Calculated properties

CoNi3Ge2Si2 (P4mm), +1.6% uniaxial strain along [001], other dimensions held
functional: PBEsol
DOS near E_F (about ±0.2 eV): 0.224 states/eV per atom
E_strain: 3.270 meV atom⁻¹
uniaxial normal stress (compression negative): 5.483 GPa

TaWSe4 (P-6m2)
functional: rev-vdW-DF2
DOS near E_F (about ±0.2 eV): 0.438 states/eV per atom

ZrSeTe (R3m)
functional: WC
remark: doubtful
DOS near E_F (about ±0.2 eV): 0.317 states/eV per atom

ordered Mo0.5W0.5 (Cmmm)
functional: PBE
DOS near E_F (about ±0.2 eV): 0.539 states/eV per atom
avg. Fermi velocity v_F: 7.562 10⁵ m/s

InGaNAs (P3m1), -1.2% uniaxial strain along [11-20]
functional: PW91
DOS near E_F (about ±0.2 eV): 0.120 states/eV per atom

TaReMo2P4 (Pmm2)
functional: LDA+SOC
DOS near E_F (about ±0.2 eV): 0.395 states/eV per atom

NaTiAs (P4/nmm)
functional: revPBE
DOS near E_F (about ±0.2 eV): 0.900 states/eV per atom

ScCl2 (Fm-3m)
functional: PBEsol
DOS near E_F (about ±0.2 eV): 1.759 states/eV per atom
avg. Fermi velocity v_F: 1.300 10⁵ m/s
directionally averaged bare plasma frequency: 2.531 eV
product of resistivity and electron mean free path, averaged over directions: 12.01 10⁻¹⁶ Ω m²

MnVAs2Br2 (Pm)
functional: LDA
remark: doubtful
DOS near E_F (about ±0.2 eV): 0.620 states/eV per atom
degree of spin polarisation around E_F: -11.32 %

Be2BiBr (P3m1), on the lattice of Be2BiI
functional: RPBE+D3
DOS near E_F (about ±0.2 eV): 0.108 states/eV per atom

MoReS2Te2 (P-6m2)
functional: vdW-DF-C09
DOS near E_F (about ±0.2 eV): 0.307 states/eV per atom

NbN (P63mc)
functional: revTPSS
DOS near E_F (about ±0.2 eV): 0.287 states/eV per atom
avg. Fermi velocity v_F: 3.251 10⁵ m/s

ZrBr3 (P63/mcm), +1.6% biaxial strain in the (11-20) plane
functional: PBE+D3(BJ)
remark: doubtful
DOS near E_F (about ±0.2 eV): 0.419 states/eV per atom

Pb2CoZnS4 (P4/mmm), at 3 GPa
functional: r2SCAN
DOS near E_F (about ±0.2 eV): 0.357 states/eV per atom
degree of spin polarisation around E_F: -61.45 %
largest local magnetic moment (spin contribution): 1.539 Bohr magnetons

MoGeNi (I4mm)
functional: optB86b-vdW
DOS near E_F (about ±0.2 eV): 0.641 states/eV per atom
avg. Fermi velocity v_F: 2.579 10⁵ m/s

ordered InAs0.5Sb0.5 (R-3m)
functional: PBE
DOS near E_F (about ±0.2 eV): 0.545 states/eV per atom